Calculated properties

- Pt_2 cluster on the clean TaC(100) surface, lowest in energy among the flat-lying isomers: r2SCAN+rVV10 shortest intracluster Pt–Pt distance 2.63 angstrom, nearest-neighbor distance to a surface C atom 1.96 angstrom, overall charge state of the cluster from Bader charge analysis -1.03 e, ms of the cluster (Hirshfeld, net) 0.0 Bohr magnetons, E_adh (vs. isolated cluster at its as-adsorbed geometry, positive if bound) 7.90 eV
- SiHN(C(CH3)(NCH3))(CH3) adsorbed on Ru(10-15): rev-vdW-DF2 (remark: some starts fell apart, so it may be short-lived) N-Si bond length of the adsorbed species 1.88 angstrom, Si-H bond length of the adsorbed species 1.76 angstrom